First-principles data

## β-Si3N4(0001) terminated with 6.0 NH2 and 6.0 NH groups per nm², reaction Ta-N-H* + TiCl4 → Ta-N-TiCl3* + HCl (next cycle's ligand exchange; following N-H* + TaCl5 → N-TaCl4* + HCl and then N-TaCl4* + NH3 → N-TaCl3(NH2)* + HCl and then N-TaCl3(NH2)* + NH3 → N-TaCl2(NH2)2* + HCl and then N-TaCl2(NH2)2* + NH3 → N-TaCl(NH2)3* + HCl and then N-TaCl(NH2)3* + NH3 → N-Ta(NH2)4* + HCl; the grafted Ta is bonded to one NH of the surface), periodic cell with a 1.50 nm² cross section
r²SCAN+rVV10 results
length of the newly formed Ti–N bond in the product: 1.88 Å